Formula  Space group  Method  Remark  Enthalpy of mixing ΔH_mix from the I-4m2 end members B3P2As and B3P2Sb [meV/atom]
B6P4SbAs  #21  LDA  doubtful: it includes the strain energy of another functional's geometry  7.390